DFT results

Formula, Case, Functional, Remark, Result
transition state for F diffusion into Nb(110), "1.6 F atoms/nm², between its most stable site up to 2.15 Å deep and that 2.15 to 4.3 Å deep", rev-vdW-DF2, -, vibrational frequency of F in the fixed host (lower of two modes across the path) 205 cm⁻¹; vibrational frequency of F in the fixed host (higher of two modes across the path) 576 cm⁻¹
transition state for diffusion of F into the N-terminated ε-TaN(10-11) surface, "1.2 F atoms/nm², between its most stable site up to 2.15 Å deep and that 2.15 to 4.3 Å deep", rev-vdW-DF2, the saddle leads to a state with a displaced host atom, vibrational frequency of F in the fixed host (lower of two modes across the path) 312 cm⁻¹; vibrational frequency of F in the fixed host (higher of two modes across the path) 720 cm⁻¹
transition state for F diffusion into Ir(111), "the most weakly bound atom of an adsorbed layer of 5.2 F atoms/nm² (3 per cell), with the others left on the surface, between its most stable site on the surface and that 2.15 to 4.3 Å deep", rev-vdW-DF2, "rough, as the saddle is mainly a motion of other atoms; the saddle leads to a state with a displaced host atom; the saddle leads to a state with another adatom moved", vibrational frequency of F in the fixed host (lower of two modes across the path) 384 cm⁻¹; vibrational frequency of F in the fixed host (higher of two modes across the path) 407 cm⁻¹
one fluorine atom introduced into the amorphous Al₆₀Ti₄₀ structure, "in one cell, at the highest saddle of the easiest endless path, with nearby atoms Al 1.91, Al 1.99, Ti 2.09 Å away", r2SCAN, "a learned potential made the glass; no mode is imaginary here, as the unstable one also moves the host", vibrational frequency of F in the fixed host (lowest of three modes) 81 cm⁻¹; vibrational frequency of F in the fixed host (middle of three modes) 248 cm⁻¹; vibrational frequency of F in the fixed host (highest of three modes) 288 cm⁻¹